Computed values

PBE run on Ge4 Si1 (No. 74), (010) biaxial strain, ε∥ = -2.25%, ε⊥ = 0 (remark: doubtful: it includes the strain energy of another functional's geometry) finished: strain energy = 33.21 meV per atom